## SnCoIrMn (space group F-43m, #216)
RPA@PBEsol results
remark: doubtful: it includes the strain energy of another functional's geometry
formation energy: -0.2 eV per atom